DFT results

cubic BiSnCu4 [F-43m] was studied in PET-MAD-S 1.6 (machine-learned potential), where its K0 equals 92 GPa. Al4CN2O [I-42m] (at 6 GPa) was studied in TM, where its average volume per atom equals 10 Å³/atom. Within r²SCAN+D3(BJ), orthorhombic Mg2BaO3 [Immm] (under 8 GPa) is found to have an average volume per atom of 12 Å³/atom. tetragonal Hf2CuSb3 [P-4m2] was studied in WC, where its density of electronic states g(E) within roughly 0.2 eV on either side of the Fermi level equals 0.552 states/eV per atom. tetragonal Al3W2 [P4/m] was studied in MS-B86bl, where its average volume per atom equals 15 Å³/atom. Bi3InS6 [R3m] (+1.5% biaxial strain in the (0001) plane) was studied in rVV10 (remark: without LO-TO splitting), where its highest optical phonon frequency at Γ equals 250 cm-1. Within SevenNet-l3i5 (machine-learned potential), Ba2CaPbTe4 [P2/m] is found to have a VRH shear modulus G of 15.48 GPa, a Young's modulus E in the Hill approximation of 39.66 GPa, a VRH Poisson's ratio of 0.281, a vL (polycrystal) of 3.044 km/s, a S-wave velocity of the polycrystalline material of 1.679 km/s and a Debye temperature from elastic wave velocities of 164.2 K. As3PTe6 [Pm] was studied in rVV10 (remark: without LO-TO splitting), where its highest optical phonon frequency at Γ equals 247 cm-1.